First-principles data

Q: What does r²SCAN give for substitutional cadmium on the calcium site in hexagonal CaHf3N4 (P63/mmc, No. 194) (1 in 6)?
A: The lattice parameter a is 3.228 Å, the cell parameter along the c axis is 21.70 Å, the mean dopant-site bond length (CN = 6) is 2.490 Å and the atomic volume change ΔΩ/Ω0 is -0.029 %.

Task: estimate the r²SCAN result for substitutional aluminum on the gallium site in tetragonal InGaWO6 (P-421m, No. 113) (1 in 4).
Answer: lattice parameter a 4.675 Å, cell parameter along the c axis 9.233 Å, mean dopant-site bond length (CN = 6) 1.941 Å and atomic volume change ΔΩ/Ω0 -0.853 %